Relaxed structures from a DFT study of N on P's site next to a vacancy of P in InP (F-43m)

They can include metastable forms, forms that only their symmetry keeps from distorting, and reference structures, such as a clean host or a free molecule. Many lattices were held, and may come from another functional. Learned potentials proposed many of the starting structures, and made any amorphous part.

A supercell with the defect (32 In, 1 N and 30 P atoms, charge -1), relaxed in r2SCAN:
63
Lattice="0 0 11.8134 0 11.8135 0 -11.8135 0 0" pbc="T T T"
In -11.778 0.042 0.027
In -5.916 0.086 0.072
In -3.01 2.951 0.068
In -11.784 5.912 0.089
In -8.879 8.79 0.055
In -3.031 8.783 0.056
P -10.204 1.625 1.395
P -4.597 7.163 1.462
P -7.393 10.338 1.485
P -1.487 10.322 1.491
P -4.581 1.67 1.628
P -1.537 4.441 1.551
P -10.156 7.193 1.614
In -8.843 0.077 2.94
In -3.009 0.068 2.925
In -11.783 2.952 2.92
In -11.779 8.77 2.925
In -5.91 8.821 2.922
In -8.416 5.527 2.982
In -3.169 5.74 3.127
In -6.003 3.465 3.237
P -1.525 1.55 4.41
P -10.272 4.382 4.422
P -1.533 7.323 4.397
P -4.421 10.314 4.4
P -10.354 10.36 4.39
P -7.336 1.502 4.452
N -4.395 4.501 4.529
P -7.297 7.334 4.465
In -3.117 3.154 5.727
In -5.698 5.79 5.81
In -0.046 0.031 5.884
In -8.859 2.887 5.949
In -11.804 5.902 5.858
In -8.854 8.861 5.857
In -2.936 8.858 5.896
In -5.91 11.79 5.884
P -4.407 1.508 7.295
P -7.331 4.43 7.329
P -1.525 4.438 7.334
P -10.365 7.413 7.338
P -10.372 1.447 7.428
P -4.394 7.367 7.392
P -7.384 10.324 7.393
P -1.486 10.345 7.394
In -5.893 2.919 8.818
In -8.869 5.931 8.781
In -2.974 0.03 8.858
In -0.069 2.956 8.852
In -2.947 5.906 8.908
In -5.902 8.852 8.872
In -0.017 8.863 8.883
In -8.87 11.795 8.9
P -7.386 1.513 10.345
P -10.381 4.473 10.278
P -7.412 7.373 10.312
P -1.511 1.485 10.384
P -4.475 4.403 10.355
P -1.468 7.373 10.4
P -10.336 10.306 10.388
P -4.45 10.361 10.388
In -8.637 3.303 11.77
In -6.267 5.622 11.807

A supercell with the defect (32 In, 1 N and 30 P atoms, charge -1), relaxed in HSE06:
63
Lattice="0 0 11.8134 0 11.8135 0 -11.8135 0 0" pbc="T T T"
In -11.778 0.042 0.029
In -5.915 0.085 0.073
In -3.01 2.947 0.069
In -11.787 5.909 0.087
In -8.877 8.794 0.052
In -3.032 8.783 0.056
P -10.204 1.625 1.396
P -4.596 7.161 1.465
P -7.392 10.339 1.485
P -1.488 10.322 1.49
P -4.579 1.667 1.628
P -1.539 4.439 1.551
P -10.163 7.2 1.606
In -8.843 0.076 2.94
In -3.008 0.067 2.927
In -11.784 2.949 2.92
In -11.781 8.772 2.926
In -5.909 8.821 2.921
In -8.44 5.547 3.001
In -3.17 5.737 3.131
In -6.002 3.467 3.245
P -1.526 1.55 4.411
P -10.278 4.379 4.426
P -1.534 7.323 4.397
P -4.422 10.314 4.4
P -10.353 10.359 4.391
P -7.338 1.5 4.453
N -4.392 4.501 4.531
P -7.292 7.336 4.468
In -3.116 3.156 5.729
In -5.695 5.785 5.807
In -0.044 0.031 5.885
In -8.855 2.887 5.949
In -11.807 5.902 5.861
In -8.852 8.862 5.859
In -2.936 8.857 5.896
In -5.91 11.79 5.886
P -4.407 1.509 7.295
P -7.33 4.431 7.329
P -1.524 4.437 7.334
P -10.364 7.413 7.338
P -10.371 1.449 7.426
P -4.394 7.364 7.39
P -7.383 10.324 7.393
P -1.486 10.346 7.393
In -5.891 2.918 8.818
In -8.87 5.931 8.782
In -2.973 0.03 8.858
In -0.067 2.956 8.852
In -2.946 5.904 8.907
In -5.901 8.85 8.869
In -0.017 8.863 8.883
In -8.869 11.795 8.899
P -7.383 1.511 10.343
P -10.382 4.474 10.277
P -7.414 7.375 10.308
P -1.51 1.485 10.382
P -4.472 4.4 10.353
P -1.469 7.373 10.399
P -10.337 10.309 10.387
P -4.45 10.36 10.385
In -8.637 3.299 11.761
In -6.259 5.627 11.795

A supercell with the defect (32 In, 1 N and 30 P atoms, charge -1), relaxed in PBEsol:
63
Lattice="0 0 11.8134 0 11.8135 0 -11.8135 0 0" pbc="T T T"
In -2.991 8.856 0.029
In -0.004 11.808 0.011
In -5.917 0.085 0.068
In -2.977 2.911 0.092
In -8.851 3.226 0.129
In -0.013 5.935 0.072
In -8.899 8.815 0.065
P -10.311 1.512 1.465
P -7.39 10.335 1.486
P -1.483 10.321 1.514
P -4.546 1.614 1.616
P -1.527 4.43 1.555
P -10.221 7.235 1.582
P -4.438 7.29 1.563
In -8.493 5.453 2.658
In -3.018 0.039 2.941
In -11.788 8.784 2.941
In -8.836 0.039 2.978
In -0.01 2.924 2.973
In -5.944 8.834 2.972
In -5.911 3.487 3.127
In -3.097 5.716 3.183
P -7.364 7.217 4.347
P -7.318 1.535 4.393
P -10.245 4.395 4.356
P -1.502 7.331 4.436
P -10.35 10.337 4.421
P -4.442 10.315 4.439
P -1.564 1.528 4.451
N -4.363 4.503 4.533
In -3.128 3.163 5.764
In -5.715 5.777 5.754
In -8.833 8.799 5.83
In -5.94 0.015 5.884
In -0.042 0.026 5.897
In -8.847 2.897 5.898
In -11.757 5.885 5.855
In -2.949 8.846 5.915
P -4.447 1.532 7.332
P -7.331 4.427 7.314
P -1.497 4.435 7.337
P -10.354 1.466 7.407
P -4.429 7.345 7.377
P -10.325 7.379 7.363
P -7.406 10.327 7.379
P -1.49 10.341 7.398
In -2.988 0.036 8.843
In -8.847 5.876 8.812
In -5.914 8.86 8.842
In -8.87 0.015 8.906
In -5.951 2.936 8.86
In -0.05 2.953 8.851
In -2.942 5.907 8.874
In -0.006 8.849 8.859
P -10.395 4.469 10.313
P -7.417 7.377 10.333
P -1.503 1.475 10.364
P -7.442 1.573 10.434
P -4.441 4.382 10.37
P -1.49 7.387 10.372
P -10.336 10.308 10.364
P -4.47 10.367 10.365
In -5.891 5.95 11.765

A supercell with the defect (32 In, 1 N and 30 P atoms, charge -1), relaxed in RPBE:
63
Lattice="0 0 11.8134 0 11.8135 0 -11.8135 0 0" pbc="T T T"
In -11.778 0.04 0.03
In -6.267 5.621 0.039
In -5.919 0.089 0.074
In -3.009 2.947 0.069
In -11.784 5.914 0.092
In -8.88 8.788 0.057
In -3.037 8.788 0.054
P -10.205 1.622 1.396
P -1.536 4.443 1.55
P -4.587 7.166 1.463
P -7.395 10.338 1.485
P -1.486 10.319 1.49
P -4.585 1.67 1.628
P -10.154 7.191 1.62
In -8.842 0.078 2.945
In -3.011 0.065 2.918
In -11.786 2.948 2.923
In -8.418 5.52 2.917
In -11.777 8.771 2.924
In -5.91 8.82 2.922
In -3.158 5.748 3.127
In -5.999 3.477 3.183
P -7.324 1.514 4.431
P -1.529 1.547 4.412
P -10.259 4.386 4.404
P -7.309 7.316 4.445
P -1.524 7.325 4.399
P -4.421 10.312 4.4
P -10.354 10.36 4.39
N -4.394 4.498 4.519
In -3.115 3.151 5.731
In -5.703 5.789 5.804
In -8.853 8.855 5.85
In -0.046 0.031 5.884
In -8.851 2.887 5.94
In -11.789 5.901 5.855
In -2.935 8.857 5.897
In -5.914 11.794 5.879
P -4.412 1.511 7.299
P -7.332 4.434 7.329
P -1.519 4.437 7.335
P -10.359 7.413 7.346
P -10.367 1.449 7.424
P -4.398 7.364 7.391
P -7.383 10.321 7.392
P -1.486 10.347 7.396
In -5.903 2.92 8.826
In -8.864 5.926 8.792
In -2.98 0.031 8.857
In -0.066 2.955 8.853
In -2.95 5.903 8.91
In -5.901 8.847 8.874
In -0.021 8.861 8.884
In -8.87 11.796 8.902
P -10.38 4.47 10.289
P -7.403 7.363 10.328
P -7.402 1.526 10.364
P -1.51 1.483 10.384
P -4.487 4.406 10.371
P -1.471 7.372 10.404
P -10.336 10.304 10.39
P -4.456 10.366 10.388
In -8.647 3.316 11.811
